{"formula": "Sn2OF2", "sg": "C2/m", "case": "+1% (001) biaxial strain", "xc": "rev-vdW-DF2", "strain energy per atom [meV/atom]": 0.005, "mean in-plane stress (negative in compression) [GPa]": 0.311}
{"formula": "Cs2SnI6", "sg": "Fm-3m", "case": "-2% [001] uniaxial strain", "xc": "DFT (r2SCAN)", "strain energy per atom [meV/atom]": 0.533, "applied uniaxial stress (σ > 0 for tension) [GPa]": -0.173}
{"formula": "zinc-blende GaN", "sg": "F-43m", "case": "+0.8% biaxial strain in the (001) plane", "xc": "DFT-PBEsol", "strain energy per atom [meV/atom]": 1.101, "mean in-plane stress (negative in compression) [GPa]": 2.016}
{"formula": "ordered Hf0.75Ti0.25N", "sg": "Pm-3m", "case": "+1.2% [111] uniaxial strain", "xc": "CHGNet 0.3.0 (machine-learned potential)", "strain energy per atom [meV/atom]": 0.565, "applied uniaxial stress (σ > 0 for tension) [GPa]": 1.389}
{"formula": "TiZr2TaSi4", "sg": "Pmm2", "case": "+2.4% uniaxial strain along [010]", "xc": "PET-OMAD-S (machine-learned potential)", "strain energy per atom [meV/atom]": 4.335, "applied uniaxial stress (σ > 0 for tension) [GPa]": 3.535}
{"formula": "KNbCl6", "sg": "F-43m", "case": "+2.4% (001) biaxial strain", "xc": "SevenNet-l3i5+D3(BJ) (machine-learned potential)", "strain energy per atom [meV/atom]": 1.042, "mean in-plane stress (negative in compression) [GPa]": 0.208}
{"formula": "HfSTe", "case": "freestanding sheet, in-plane ε_xx = ε_yy = +1.5%", "xc": "DFT-PBE", "strain energy per atom [meV/atom]": 5.326, "average in-plane stress (tensile positive) [N/m]": 1.434}
{"formula": "ScZnInO4", "sg": "R3m", "case": "(11-20) biaxial strain, ε_∥ = +2.25%, ε_⊥ = 0", "xc": "MACE-MPA-0 (machine-learned potential)", "strain energy per atom [meV/atom]": 11.72, "mean in-plane stress (negative in compression) [GPa]": 6.099}